With r²SCAN+rVV10, we obtain for BiSb2O4Cl (space group P4/mmm) a net spin moment of 0.00 μB per atom.

With r²SCAN, we obtain for MnAg4O2 (space group R-3m, No. 166) a net spin moment of 0.00 μB per atom.

Calculations on Rb2Zr2SnS6 (space group P-31m, No. 162) (non-spin-polarized) with r²SCAN yield an E_f of -1.53 eV/atom.

Calculations on Mn2Os (space group Pnma, No. 62) with r²SCAN yield a max. atomic moment of 3.44 μ_B, a magnetization of 0.00 T, an unsigned degree of spin polarisation at EF of 0.0 % and an energy change from FM to the most stable non-FM ordering of -315 meV per magnetic atom.

With r²SCAN, we obtain for Gd2NH2F (space group P-3m1, No. 164) a max. atomic moment of 6.81 μ_B, a magnetization of 0.00 T and an energy change from FM to the most stable non-FM ordering of -2 meV per magnetic atom.

Calculations on RbGaRu2O6 (space group P21/m, No. 11) with r²SCAN+rVV10 yield a max. atomic moment of 0.60 μ_B, a magnetization of 0.16 T, an unsigned degree of spin polarisation at EF of 100 % and an energy change from FM to the most stable non-FM ordering of 0.0 meV per magnetic atom.

Calculations on AuNbS2 (space group P63/mmc) with r²SCAN yield an atomic volume of 18.8 Å^3/atom.

Calculations on SrCa4O5 (space group Immm, No. 71) with HSE yield an E_f of -2.93 eV/atom.

Calculations on ZnMn3O4 (space group P3m1, No. 156) with r²SCAN+U yield a net spin moment of 0.00 μB per atom.

With HSE, we obtain for Cs4Ag4Te3Cl2 (space group P3m1, No. 156) a calculated minimum direct energy gap of 1.21 eV.

Calculations on WFeSi (space group Pnma, No. 62) (non-spin-polarized) with r²SCAN yield a volumetric mass density of 11.96 g/cm³, a cohesive energy Ec of 5.93 eV/atom and a density of states at the Fermi energy of 0.288 per eV per atom.

Calculations on V2(BO3)(CO3) (space group R32, No. 155) with r²SCAN yield a max. atomic moment of 1.91 μ_B, a magnetization of 0.62 T, an unsigned degree of spin polarisation at EF of 100 % and an energy change from FM to the most stable non-FM ordering of 8 meV per magnetic atom.

Calculations on CeMg8Zn (space group Cm, No. 8) with r²SCAN yield an E_f of 0.00 eV/atom.

With r²SCAN, we obtain for Sr2MnSbO6 (space group I4/m, No. 87) an E_f of -2.48 eV/atom.

With r²SCAN, we obtain for Sc2CBi (space group P63/mmc, No. 194) an atomic volume of 18.8 Å^3/atom.

With r²SCANh, we obtain for Mg2P3Br (space group C2/c) a calculated minimum direct energy gap of 2.61 eV, a volumetric mass density of 2.69 g/cm³ and a decomposition energy ΔEd (compound minus competing phases) of 75 meV per atom.

With HSE, we obtain for Sr2PtGeO6 (space group Fm-3m, No. 225) a calculated electronic band gap of 0.98 eV.

With r²SCAN, we obtain for InThNSe2 (space group P21/m, No. 11) an E_f of -1.44 eV/atom.

With r²SCAN+rVV10, we obtain for RbCoAlAs2 (space group P42/mmc) a volumetric mass density of 4.62 g/cm³, a decomposition energy ΔEd (compound minus competing phases) of 74 meV per atom and a cohesive energy Ec of 3.61 eV/atom.

With r²SCAN, we obtain for Na2OsTaO6 (space group P21/c, No. 14) a calculated electronic band gap of 0.74 eV.

Calculations on Co2P (space group Fm-3m, No. 225) with r²SCAN yield a volumetric mass density of 7.43 g/cm³, a decomposition energy ΔEd (compound minus competing phases) of -96 meV per atom, a cohesive energy Ec of 4.73 eV/atom and a density of states at the Fermi energy of 0.44 per eV per atom. When Co2P (Pnma) is measured, the density is 7.55 g/cm³ (X-ray).

With r²SCAN+rVV10, we obtain for CsFeCl4 (space group I41/a, No. 88) a max. atomic moment of 3.79 μ_B, a magnetization of 0.00 T and an energy change from FM to the most stable non-FM ordering of -3 meV per magnetic atom.

With DD-r²SCANH with spin-orbit coupling, we obtain for ZnMoN2 (space group P63/mmc, No. 194) a DD-r²SCANH Eg(min. direct) − Eg(fundamental) of 1.30 eV.

With r²SCAN, we obtain for FeIr3 (space group Pm-3m, No. 221) an energy change from FM to the most stable non-FM ordering of -53 meV per magnetic atom.

Calculations on CoNiAl2 (space group P4/mmm, No. 123) with r²SCAN yield a B0 of 173 GPa.

Calculations on elpasolite Cs2NaGdCl6 with r²SCAN (remark: the magnetic order is undecided) yield a net spin moment of 0.70 μB per atom.

With r²SCAN, we obtain for SnRe2O6 (space group C2/m, No. 12) a volumetric mass density of 9.86 g/cm³, a decomposition energy ΔEd (compound minus competing phases) of 51 meV per atom and a cohesive energy Ec of 5.60 eV/atom.

Calculations on LiBaP (space group P63/mmc, No. 194) with GGA-PBE yield a net spin moment of 0.00 μB per atom.

With HSE, we obtain for RbPaF6 (space group Fm-3m, No. 225) a calculated minimum direct energy gap of 7.02 eV.

With HSE, we obtain for CsLuTe2 (space group I4/mcm) a calculated minimum direct energy gap of 2.64 eV.

With r²SCAN+rVV10, we obtain for Al2O2BrCl (space group Amm2, No. 38) a volumetric mass density of 3.42 g/cm³, a decomposition energy ΔEd (compound minus competing phases) of 41 meV per atom and a cohesive energy Ec of 5.18 eV/atom.

Calculations on NaSrVO4 (space group P21/c, No. 14) with r²SCAN yield an E_f of -2.84 eV/atom.